First-principles data

Compound	Case	Functional	Remark	Result
O_i in amorphous InGaZnO4	site with a peroxide configuration at q = 0, O–Ga = 1.91 Å and O–In = 2.63 Å on one O, O–In = 2.17 and 2.24 Å on the other	r2SCAN meta-GGA	a learned potential made the glass; not checked against measurements, and a related check on crystals missed; the RPA puts such levels lower in energy; one site in one model; includes a lasting rearrangement of the glass	transition level below conduction band (0/-2) 0.79 eV
Al(CH3)-covered Ir(111)	simulation cell of 1.03 nm² in the surface plane	rev-vdW-DF2	a forced packing, past saturation	work function (11.6 per nm²) 3.58 eV; mean Bader charge per adsorbate (11.6 per nm²) 1.31 e
clean TiN(100) slab	O atom (bonded to C, and to Ti of the surface; O-C 1.17 Å, O-surface Ti 2.46 Å; one of 3 alike) of intact adsorbed Mo(CO)6, coverage 0.86 × 10¹⁴ cm⁻²	RPBE ΔSCF on r²SCAN+rVV10 geometries	its lab check passed, but had no case like this	core-level O 1s binding energy (from the Fermi level, calibrated to one measured line) 533.23 eV
interstitially incorporated O2 molecule in amorphous indium-zinc oxide (In:Zn molar ratio of 5:1)	relative to O2 gas with EF at the conduction band minimum, for a void-adjacent site whose q = 0 configuration is triplet O2 with neither O metal-bound	DD-PBE0	a learned potential made the glass; not checked against measurements, and a related check on crystals missed; without dispersion; one site in one model; includes a lasting rearrangement of the glass	formation energy (charge -1) 0.49 eV